Computed values

Compound & Space group & System & Theory & Remark & Result \\
\hline
La$_{2}$Ni$_{3}$MnGa$_{4}$ & P-4m2, #115 & - & DFT-PBEsol & without LO-TO splitting & top zone-centre optical mode 249 1/cm \\
K$_{2}$O & P4$_{2}$/mnm, #136 & - & DFT-r2SCAN & doubtful & harmonic average of the effective mass of holes over crystal directions 4.043 mₑ \\
SrCaInN & Cmcm, #63 & - & r²SCAN+SOC & doubtful: it includes the strain energy of another functional's geometry & ΔE$_{f}$ -0.77 eV/atom \\
C$_{2}$N$_{4}$O$_{4}$S$_{3}$ & C2/c, #15 & under an applied pressure of 4.5 GPa & r²SCAN+D3(BJ) & - & average electron effective mass 2.30 mₑ \\
TaTiCo6 & Pmm2 & +1% biaxial strain in the (001) plane & DFT-r2SCAN & doubtful & average volume per atom 12.2 Å3/atom \\
Cd$_{4}$Bi$_{2}$O & I4/mmm, #139 & in the unit cell of Ca$_{4}$Bi$_{2}$O & DFT-PBEsol & - & density of electronic states g(E) within roughly 0.2 eV on either side of the Fermi level 0.424 states/eV per atom \\
CaNi2As2 & P4/nmm & -4.5% biaxial strain in the (001) plane, other dimensions held & DFT-PBEsol & doubtful: the k-mesh, or the interpolation on it, may be too coarse & density of electronic states g(E) within roughly 0.2 eV on either side of the Fermi level 0.530 states/eV per atom \\
HfZrC2 & P-6m2 & - & WC & - & density of electronic states g(E) within roughly 0.4 eV on either side of the Fermi level 0.181 states/eV per atom \\
ordered Hf$_{0.25}$Ti$_{0.75}$O$_{2}$ & C2/m, #12 & - & AM05 & doubtful: it includes the strain energy of another functional's geometry & ΔE$_{f}$ -3.31 eV/atom \\
Nb$_{6}$MnMg & Pm-3, #200 & in the unit cell of Nb$_{6}$MnAl & PET-OMat-S (machine-learned potential) & - & polycrystalline longitudinal sound velocity 5.294 km/s; v$_{t}$ (polycrystal) 2.164 km/s; Debye temperature from elastic wave velocities 283.1 K \\
MoFe3 & Pmmn & - & SevenNet-0 (machine-learned potential) & - & lowest ω$_{opt}$(Γ) (< 0 if imaginary) 78.13 1/cm \\
YCr$_{2}$Si$_{2}$ & I4/mmm, #139 & (001) biaxial strain, ε = +2% & DFT-PBEsol & - & average volume per atom 16.2 Å3/atom \\
La$_{2}$SbTe & Cmme, #67 & - & DFT-PBEsol & - & Debye temperature from elastic wave velocities 220.1 K \\
1T-PtS$_{2}$ & - & (10-10) biaxial strain, ε = +2% & HSE06+D3 & - & calculated minimum direct band gap 1.641 eV; harmonic average of the effective mass of holes over crystal directions 0.566 mₑ; strain energy E$_{s}$ 5.102 meV per atom; mean in-plane stress σ$_{∥}$ (positive = tensile) 2.268 GPa \\
CuGaCl$_{3}$Br & P1, #1 & - & DFT-r2SCAN & - & calculated bandgap energy 2.31 eV \\
LuZrSbO6 & P312 & - & PBEsol+SOC & doubtful & harmonic average of the effective mass of holes over crystal directions 2.191 mₑ \\